Simulation summary

## Nb5Pd4As4 in I4/m, tetragonal, crystal structure from r2SCAN
r2SCAN + Boltzmann transport with a constant mean free path results
remark: this method missed its lab check
Hall carrier density at 295 K from the absolute value of the average Hall coefficient: 1.65 ×10²² cm⁻³
295 K Hall mobility per nm of MFP: 1.46 cm²/(V s)

## amorphous In-Ga-Zn-O (In:Ga:Zn = 3:2:1), hydroxyl's O at interstitial H (charge +1)
HSE06 ΔSCF on r2SCAN geometries results
remark: a learned potential made the glass; without the cell's charged background, about 0.2 eV higher per unit of positive charge; some sites include a lasting rearrangement of the glass
mean shift in O 1s core-electron binding energy (ΔCEBE) across 8 sites, measured from the oxygen average in the defect-free film: 1.39 eV
O 1s chemical shift with respect to the average O 1s binding energy in the defect-free film, lowest of 8 sites: 1.13 eV
O 1s core-level binding energy shift relative to the O average in the defect-free film (maximum over 8 sites): 1.98 eV

## fluorinated α-phase Al2O3(0001) with 15.3 F per square nanometre, reaction Al* + 3 F* + 2 Al(CH3)3(g) → Al vacancy + 3 AlF(CH3)2(g) at a top Al atom (originally bonded to 3 O and 3 F), A = 1.37 nm² per surface cell
RPBE//r2SCAN+rVV10 results
remark: r2SCAN+rVV10 missed its lab check on which materials etch
ΔE_rxn per atom removed (overall reaction): 1.87 eV

## structurally rearranged fluorine-bearing amorphous SiO2 with 2.8 oxygen atoms per square nanometer each replaced by 2 F, A = 1.45 nm² per surface cell
r2SCAN+rVV10 results
remark: one patch of a glass that a learned potential made
total number of ruptured back bonds in the cell: 0.0